Calculated properties

| Crystal | Symmetry | Case | Functional | Remark | Result |
|---|---|---|---|---|---|
| gas-phase reaction NiCl2(tmeda) → NiCl2 + tmeda | - | tmeda: tetramethylethylenediamine | a collision-limit estimate on CCSD(T)//PBE0-D3(BJ) | not checked against measurements; the program warned about an electronic state | log10 of an upper bound on the high-pressure rate constant in s⁻¹ (200 °C) -11.2; log10 of an upper bound on the high-pressure rate constant in s⁻¹ (300 °C) -6.0; log10 of an upper bound on the high-pressure rate constant in s⁻¹ (400 °C) -2.4 |
| O-vacancy defect in an a-Ga-Zn-O film composition of Ga:Zn = 1:5 (atomic) | - | mean over O sites bonded to 1 Ga + 2 Zn | DFT-r2SCAN | a learned potential made the glass; not checked against measurements | energy relative to the average O site (charge +2) 0.07 eV |
| SiH-covered Si-terminated NbSi2(10-12) | - | 1.53 nm² cell | RPBE//rev-vdW-DF2 | not checked against measurements; the surface itself rearranges | mean formation energy per adsorbate (11.7 per nm², against SiH4(g) and H2(g)) 0.00 eV; mean formation energy per adsorbate (13.7 per nm², against SiH4(g) and H2(g)) 0.14 eV; mean formation energy per adsorbate (14.3 per nm², against SiH4(g) and H2(g)) 0.20 eV |
| reaction Ru(C2H5)Cp(CO)2* → Ru(cyclo[CCHCHCHCH])(C2H5)(CO)2* + H* on Ru(0001) precovered with 3.8 NH per nm² | - | 1.59 nm² cell | harmonic transition-state theory on rev-vdW-DF2 | this method missed its lab check on clean surfaces' barriers; the barrier may be too high, as the path starts above the reactants' lowest state; may be too fast, as any rise to the separated fragments isn't counted | log10 of the forward rate constant in s⁻¹ (200 °C) 9.3; log10 of the forward rate constant in s⁻¹ (300 °C) 10.0; log10 of the forward rate constant in s⁻¹ (400 °C) 10.4; log10 of the reaction probability per collision from the gas (300 °C, if the layer doesn't block it) 0.0 |
| reaction NiCl* → Ni* + Cl* on Al/Ni-terminated NiAl(110) precovered with 7.5 Al(CH3) per nm² | - | 0.94 nm² cell | RPBE//rev-vdW-DF2 | the barrier may be too high, as the path starts above the reactants' lowest state; the layer rearranges into a higher form than its reference, and a lower one may exist; a reactant or product has no intact minimum | energy of the transition state less that on the clean surface, both relative to the gas 0.62 eV |
| monoclinic (P21/c) ZrO2 with Cd on 6.25% of the cation sites and compensating vacancies on 3.12% of the O sites | - | stress-free, one quasi-random Zr30Cd2O62 cell | DFT-r2SCAN | not checked against measurements | calculated band gap (counting any defect levels) 3.67 eV |
| a-SiO2 (4.1 OH/nm²) | - | inhibitor layer of chlorotrimethylsilane (bound by SiMe3Cl + H* → SiC3H9* + HCl), 1.45 nm² cell, 0.7 molecules per nm² | r2SCAN+rVV10 | one patch of a glass that a learned potential made; the slab has a lower form; this layer may not form | mean length of the Si-O bonds to the surface 1.65 Å; mean Bader charge of a molecule's largest adsorbed fragment 0.89 e; change in the cell's dipole moment from the uninhibited surface (positive if its positive end points outward) 0.08 e Å |
| monoclinic HfO2 | P21/c | interstitial As, in the lowest form on its migration path | DFT-r2SCAN | not checked against measurements | lowest principal value of the elastic dipole (positive if it expands the crystal) (charge +3, Fermi level at the valence band top) 13.5 eV; middle principal value of the elastic dipole (positive if it expands the crystal) (charge +3, Fermi level at the valence band top) 24.3 eV; highest principal value of the elastic dipole (positive if it expands the crystal) (charge +3, Fermi level at the valence band top) 31.5 eV |
| indium(III) antimonide | - | interstitial Mg | DD-RSH-CAM | a lower state may be missing; this method missed its lab check | highest stable charge 2 e; lowest stable charge 0.00 e |
| reaction 1/2 [RhCl3]2(g) + 3/2 SiH4(g) → Rh(s) + 3/2 SiCl2(g) + 3 H2(g) | - | - | optB88-vdW//rev-vdW-DF2 | this method missed its lab check, putting depositions too far uphill | electronic reaction energy -1.87 eV; reaction free energy with each gas at 1 bar (200 °C) -3.50 eV; reaction free energy with each gas at 1 bar (300 °C) -3.81 eV; reaction free energy with each gas at 1 bar (400 °C) -4.11 eV |
| the aqueous cleavage of the Si-N bond of Si(NH2)(OH)2-NHSiH3 (a cluster model of silicon nitride) by F⁻ | - | 3 further explicit waters, etchant at 1 mol/L, associative path | ωB97M-V/SMD//B3LYP-D4 | this method missed its lab check | electronic energy of the third intermediate relative to the separated reactants (adduct) -24.0 kJ/mol; electronic energy of the fourth transition state relative to the separated reactants (Si-N breaks) -23.1 kJ/mol; electronic energy of the product complex relative to the separated reactants -65.2 kJ/mol |
| the gas-phase dissociative ionization e⁻ + SiH2(NMe3) → SiH(NMe3) + H⁺ + 2 e⁻ | - | - | CCSD(T)//ωB97X-D3(BJ) | not checked against measurements | thermochemical threshold energy at 0 K 16.93 eV |
| non-crystalline InGaZnO4 formed by cooling at 3 kelvin per picosecond | - | Zn atom (bonded to 4 O at 1.90 to 2.08 Å), defect-free, quenched sample 4 | LAK on r2SCAN geometries | such values missed their lab check; a learned potential made the glass | quadrupole coupling C_Q of ⁶⁷Zn 36.4 MHz |
| amorphous phase of In-Ga-Zn-O with 3:2:1 cation stoichiometry | - | O atom (bonded to 2 In, 1 Ga and 1 Zn; 2.81 Å from the defect) at an O vacancy holding two H (charge 0; as two H on metals; the missing O was bonded to 2 In and 1 Zn; nearest metals In at 2.0 Å, Zn at 2.3 Å, In at 2.4 Å, Ga at 2.8 Å and Ga at 3.4 Å) | LAK on r2SCAN geometries | such values missed their lab check; a learned potential made the glass | quadrupole coupling C_Q of ¹⁷O 1.67 MHz |
| HF on θ = 0.5 ML O (threefold hollows, 2×1) on W(110) | - | coverage 0.88 per nm², intact | RPBE | not checked against measurements | adsorption energy (negative if bound) -0.14 eV |
| gallium(III) nitride | - | pair made of F replacing N and interstitial H, charge +1, C1 symmetry, local vibrational mode: the highest of 4 | DFT-r2SCAN | - | share of the mode's kinetic energy (on the defect's H) 0.99; angle of the motion from the c axis (for the defect's H) 86 degrees |
| the gas-phase ion-pair formation e⁻ + Co(NH2) → Co⁺ + NH2⁻ + e⁻ | - | - | ωB97M-V//ωB97X-D3(BJ) | not checked against measurements; spin-contaminated | thermochemical threshold energy at 0 K 9.57 eV |
| InAs | F-43m | perfect screw dislocation, Burgers vector 1/2⟨110⟩, line along ⟨110⟩, core structure: shuffle set, in the middle of a six-membered ring, dipole array with cores 21 Å apart | DFT-r2SCAN | not checked against measurements; the cell has little or no gap, so it may not be converged | smallest bond angle (at the core) 89 degrees; largest bond angle (at the core) 133 degrees |
| amorphous Si3N4, surface groups: 4.3 NH2/nm² + 4.3 NH/nm² | - | dimethylbis(methylcyclopentadienyl)hafnium adsorbed, 2.33 nm² cell | ωB97M-V//r2SCAN+rVV10 | not checked against measurements; one patch of a glass that a learned potential made; the slab has a lower form | molecular adsorption energy (negative if bound) -0.97 eV |
| monolayer MoS2, after replacing 2.9 S per nm² by Cl | - | 1.40 nm² cell | HSE06//r2SCAN+rVV10 | - | highest occupied level of the slab (relative to vacuum) -5.02 eV; lowest unoccupied level of the slab (relative to vacuum) -4.14 eV |
| ZrBe2 | P6/mmm | r2SCAN structure | HSE06 + Boltzmann transport with a constant mean free path | the same calculation in r2SCAN missed its lab check; the lattice has imaginary phonons at 295 K in one or more functionals | apparent carrier density from the size of the mean Hall coefficient at 295 K 4.16 ×10²² cm⁻³; Hall mobility at 295 K per nm of mean free path 1.53 cm²/(V s) |
| the gas-phase reaction NbCl3 → NbCl2 + Cl | - | - | ωB97M-V//PBE0-D3(BJ) | not checked against measurements | bond dissociation enthalpy at 298 K 420.3 kJ/mol; Gibbs energy of reaction at 298 K and 1 bar 385 kJ/mol; Gibbs energy of reaction at 500 K and 1 bar 360 kJ/mol; Gibbs energy of reaction at 700 K and 1 bar 335 kJ/mol |
| zinc(II) oxide | - | As replacing O, charge -1, no free-carrier scattering, 1e20 defects/cm³, averaged over directions | PBEsol (partly with r2SCAN force constants) + T-matrix and Boltzmann transport | the same calculation in r2SCAN missed its lab check on dopants that give free carriers; the defect's scattering is probably a little low | lattice thermal conductivity at 200 K 37.9 W/(m K); lattice thermal conductivity at 400 K 20.3 W/(m K); lattice thermal conductivity at 600 K 13.6 W/(m K) |
| gas-phase dissociative electron attachment e⁻ + Hf(EtCp)(NMe2)3 → Hf(EtCp)(NMe2)2 + NMe2⁻ | - | - | PBE0-D3(BJ)//ωB97X-D3(BJ) | not checked against measurements | thermochemical threshold energy at 0 K 3.30 eV |